Computed values

Pt₅Ni₄ [#12] / MEAM (force field) / bulk modulus: 239 GPa
CaY₂ZrP₄ [#10], scandium on the zirconium site (Sc_{Zr}), 1/4 substitution / MS-B86bl (remark: doubtful: it includes the strain energy of another functional's geometry) / substitution energy: 0.16 eV
Ca₃Pd₂Sn₃ [#12] / PET-OMAD-S (machine-learned potential) (remark: without LO-TO splitting) / top optical phonon: 219 cm-1
Y₂Ir₃GaSi₄ [#21] / TM / density of states within about 0.4 eV of the Fermi level: 0.481 states/eV per atom
B₂PSb [#160], (112̄0) face, 3.5-Å-thick slab / sX-LDA / theoretical band gap: 1.66 eV
BiTeSe₄ [#10], two-dimensional (2D) nanosheet, 1L nanosheet / optB86b-vdW / density of states within about 0.2 eV of the Fermi level: 0.561 states/eV per atom
V₂Ti₂MoC₅ [#160], neutral carbon vacancy (Vac_{C}) (site 2 of 5), calculated in a cell of 40 atoms / r2SCAN / mean outward shift of the defect site's first shell of neighbours: 0.096 Å / largest shift of a host atom: 0.130 Å
B2 GdAl [Pm-3m], (110) surface, 7.6 Å film / PBEsol / net moment: 3.73 μB/atom
Mg3Ir2PdIn3 [P-62m], (10-10) surface, 13.3 Å film / r2SCAN+SOC / theoretical band gap: 0.00 eV
BeZn₄S₃Te₂ [#160], silver on the zinc site (Ag_{Zn}) (site 3 of 4), 6.25% Ag doping / HSE06 (remark: doubtful) / theoretical widest gap near the Fermi level: 1.079 eV
BaPtGa₃ [#107], neutral gallium vacancy (V_{Ga}) (4-fold site), calculated in a cell of 25 atoms / r2SCAN / mean outward shift of the defect site's first shell of neighbours: 0.165 Å / largest shift of a host atom: 0.235 Å
K₂PdS₂ [#55] / LDA / theoretical band gap: 0.92 eV